First-principles data

NaScO2 in P63/mmc / r2SCAN / average lattice thermal conductivity at 300 K 12.27 W m⁻¹ K⁻¹ / 300 K lattice thermal conductivity (LTC) transverse to the c axis 15.19 W m⁻¹ K⁻¹ / lattice thermal conductivity in the c direction at 300 K 6.431 W m⁻¹ K⁻¹ / isotropic average of the lattice thermal conductivity tensor at 300 K in the absence of isotopic disorder 12.28 W m⁻¹ K⁻¹
MgZn3O4 in Cmmm, -1.6% uniaxial strain along [100] / PET-MAD-S 1.6 (machine-learned potential) / average lattice thermal conductivity at 300 K 10.20 W m⁻¹ K⁻¹ / isotropic average of the lattice thermal conductivity tensor at 300 K in the absence of isotopic disorder 10.35 W m⁻¹ K⁻¹